DFT results

formula	space group	theory	refractive index at long wavelengths	electronic permittivity	refractive index at 589 nm	birefringence at long wavelengths	birefringence at 589 nm	Abbe number
KTl2AsBr6	R-3	r2SCAN+rVV10 shifted to the HSE06 gap	2.15	4.61	2.27	0.001	0.006	12